Task: estimate the r2SCAN meta-GGA result for monoclinic NaAlS₂ (space group #15).
Answer: highest phonon frequency at q = 0 for the cell used in the calculation 511.0 cm⁻¹

Q: What does r2SCAN meta-GGA give for hexagonal ordered NaBeSb₀.₅As₀.₅ (space group #187) (1 + 1 superlattice)?
A: The theoretical density is 3.446 g/cc, the average nearest-neighbor distance ⟨dNN⟩ is 2.598 angstrom, the a-axis length is 3.998 angstrom, the unit-cell edge length c is 9.073 angstrom, the mean separation ⟨d⟩ between arsenic and its 3 closest neighbors is 2.308 angstrom and the mean separation ⟨d⟩ between antimony and its 3 closest neighbors is 2.308 angstrom.

Q: What does DFT (PBEsol) give for monoclinic CdBiS₂I (space group #12) (on the lattice of MgBiS2I)?
A: The computed min. direct gap is 1.724 eV.

Q: What does PET-OMat-S (machine-learned potential) give for cubic TiIrCdAl (space group #216)?
A: The arithmetic mean of the Voigt and Reuss shear moduli is 33.22 GPa, the Hill-averaged Young's modulus is 92.91 GPa, the c11 is 166.9 GPa, the c12 is 145.4 GPa, the c44 is 67.44 GPa and the Poisson's ratio from the Hill-averaged bulk and shear moduli is 0.399.

Task: estimate the mBEEF result for orthorhombic HgPb₃S₃Se (space group #47).
Answer: DOS within ~0.2 eV of EF 0.084 states/eV per atom

Task: estimate the r2SCAN meta-GGA result for tetragonal Zr₂N₂O (space group #139) (-0.8% biaxial strain in the (001) plane).
Answer: a-axis length 3.982 angstrom, unit-cell edge length c 11.14 angstrom, theoretical density 4.257 g/cc, average nearest-neighbor distance ⟨dNN⟩ 2.041 angstrom, shortest Zr–X distance (X in the first shell) 1.967 angstrom and maximum first-shell Zr–neighbour separation r_max 2.153 angstrom

Q: What does HISS give for Pb2HgZnS4 (space group P3m1) (on the lattice of Cd2HgZnS4)?
A: The computed E_gap is 1.18 eV.

Task: estimate the r2SCAN meta-GGA result for tetragonal ordered HgS₀.₄Te₀.₆ (space group #119) (remark: without LO-TO splitting).
Answer: highest-frequency Γ mode without LO–TO splitting 230 cm⁻¹

Q: What does DFT-LDA give for trigonal Ca₃Ag₂ (space group #164)?
A: The formation energy is -0.24 eV atom⁻¹.

Task: estimate the HSE06 hybrid DFT result for BaZn2Si2 (space group P-3m1).
Answer: computed E_gap 0.00 eV

Task: estimate the sX-LDA result for PdSnSb (space group F-43m).
Answer: DOS within ~0.2 eV of EF 0.542 states/eV per atom and mean Fermi speed 8.310 10⁵ m/s

Task: estimate the optB86b-vdW result for rhombohedral CaTiSb₂ (space group #160) (remark: doubtful: it includes the strain energy of another functional's geometry).
Answer: formation energy -0.65 eV atom⁻¹

Q: What does r²SCAN+rVV10+SOC give for trigonal ordered ZnSe₀.₅Te₀.₅ (space group #156)?
A: The volume is 25.3 A^3/atom.

Q: What does optB88-vdW give for cubic Ca₃GaO (space group #221)?
A: The volume is 21.6 A^3/atom.

Q: What does AM05 give for cubic Co₃Al (space group #225)?
A: The volume is 10.9 A^3/atom.

Task: estimate the MACE-MPA-0 (machine-learned potential) result for rhombohedral MgSc₂N (space group #166).
Answer: c44 25.25 GPa, Poisson's ratio from the Hill-averaged bulk and shear moduli 0.244, polycrystalline longitudinal sound velocity 6.450 km/s, shear sound speed (polycrystalline) 3.752 km/s and ΘD (elastic) 474.8 K

Q: What does rVV10 give for trigonal ordered WS₀.₇₅Se₁.₂₅ (space group #156) (+2.4% biaxial strain in the (0001) plane, other dimensions held) (remark: without LO-TO splitting)?
A: The highest-frequency Γ mode without LO–TO splitting is 382 cm⁻¹.

Task: estimate the PET-OMAD-S (machine-learned potential) result for tetragonal LaAu₄ (space group #139).
Answer: formation energy -0.49 eV atom⁻¹

Task: estimate the HSE06 hybrid DFT result for monoclinic Sr₄HfPbO₈ (space group #10).
Answer: computed E_gap 3.45 eV

Q: What does r2SCAN meta-GGA give for orthorhombic CoPtSi₂ (space group #26)?
A: The a-axis length is 3.386 angstrom, the unit-cell parameter b is 5.912 angstrom, the unit-cell edge length c is 5.270 angstrom, the theoretical density is 9.765 g/cc and the average nearest-neighbor distance ⟨dNN⟩ is 2.287 angstrom.

Task: estimate the r2SCAN meta-GGA result for orthorhombic Y₂Fe₂Ga (space group #71).
Answer: formation energy -0.15 eV atom⁻¹

Q: What does HSE06 hybrid DFT give for SrLi2Al3 (space group P6/mmm)?
A: The formation energy is -0.21 eV atom⁻¹.

Task: estimate the r2SCAN meta-GGA result for SnSi2 (space group Imma).
Answer: maximum first-shell Sn–neighbour separation r_max 2.753 angstrom

Q: What does HSE06 hybrid DFT give for tetragonal AgGaO₂ (space group #122) (+1.2% uniaxial strain along [110])?
A: The ⟨ε⊥⟩ is -0.524 %.